{"formula": "Pd2Pt2W", "sg": "C2/m, no. 12", "xc": "MACE-MPA-0 (machine-learned potential)", "E_form [eV/atom]": -0.22}